First-principles data

ZrNbMn4 in F-43m, Pb substituting for Nb, 1 in 4 / r²SCAN (remark: doubtful) / net spin magnetic moment per cell: 44.93 μB
MgIn2GeO6 in R3, neutral In vacancy (site 2 of 2), 40-atom cell / PBEsol / net spin magnetic moment per cell: 3 μB / maximum spin magnetic moment on a single atom: 0.338 μB
CaSiF6 in Fm-3m, neutral Si-site vacancy (V_Si), cell size N_atoms = 32 / PBEsol / net spin magnetic moment per cell: 4 μB / maximum spin magnetic moment on a single atom: 0.653 μB
MgAl2GeN4 in I-42m, neutral Al vacancy, 40-atom cell / r²SCAN / net spin magnetic moment per cell: 3 μB / maximum spin magnetic moment on a single atom: 0.522 μB
VHf2S4Te2, P substituting for S (P_S) (next to 1 Hf and 2 V) in a sheet, substituted fraction x = 1/12 / HSE06 / net spin magnetic moment per cell: 4.466 μB / maximum spin magnetic moment on a single atom: 1.711 μB
Ba3SiO5 in I4/mcm, Cs substituting for Ba (Cs_Ba) (8-fold site), substituted fraction x = 1/12 / LDA (remark: doubtful: the moment doesn't fit the electron count, so bands are partly filled on this k-mesh) / net spin magnetic moment per cell: 0.725 μB / maximum spin magnetic moment on a single atom: 0.251 μB
Tl2O2ClBr in Pmm2, Se substituting for Br (Se_Br), substituted fraction x = 1/4 / r2SCAN+D3(BJ) / net spin magnetic moment per cell: 1 μB / maximum spin magnetic moment on a single atom: 0.714 μB
RbCN4HO in P-1, P substituting for C, 1 in 6 / rMS-RPBEl / net spin magnetic moment per cell: 1 μB / maximum spin magnetic moment on a single atom: 0.159 μB